HSE06 run on IrRuGe2 in P4/mmm finished: electronic DOS in a window of about ±0.2 eV centered on the Fermi energy = 0.433 states/eV per atom, mean magnitude of the group velocity on the Fermi surface = 5.744 10⁵ m/s
WC run on CsSbCl6 in R-3 finished: V/N = 31 Å³ per atom
PET-MAD-S 1.6+D3(BJ) (machine-learned potential) run on Al2GaIn3P6 in P3m1 finished: lowest zone-center optical phonon frequency (negative if imaginary) = 38.37 cm^-1, κl,avg (300 K) = 28.67 W/m-K, in-plane (⊥ c) lattice thermal conductivity at 300 K = 33.96 W/m-K, lattice thermal conductivity in the c direction at 300 K = 18.09 W/m-K, average lattice thermal conductivity of the isotopically pure crystal at 300 K = 28.91 W/m-K
PBEsol run on BeZn4Te5 in I-4m2 finished: c13 = 40.56 GPa, c33 = 76.27 GPa, c44 = 34.44 GPa, Poisson's ratio from the Hill-averaged bulk and shear moduli = 0.284, longitudinal acoustic velocity (polycrystalline average) = 3.934 km/s, speed of sound (shear waves, polycrystal) = 2.162 km/s
PBEsol run on ordered RbCl0.25Br0.75 in Pm-3m, -1.2% [110] uniaxial strain finished: ΔE vs. the undeformed cell = 0.243 meV/atom, σ (uniaxial, tension positive) = -0.166 GPa
r2SCAN run on NbLuO4 in I4_1/amd, under 6 GPa (remark: without LO-TO splitting) finished: top zone-centre optical mode = 951 cm^-1
HSE06 run on Nb5VN6 in P-62m finished: electronic DOS in a window of about ±0.4 eV centered on the Fermi energy = 0.160 states/eV per atom
MACE-MPA-0 (machine-learned potential) run on SnPdAu in Imm2 finished: V/N = 21 Å³ per atom